Computed values

| Compound | Space group | Method | Density of states within about 0.2 eV of the Fermi level [states/eV per atom] | Mean Fermi velocity [10⁵ m/s] |
|---|---|---|---|---|
| rhombohedral VNbCN | R3m, rhombohedral | DFT-PBE | 0.416 | 4.653 |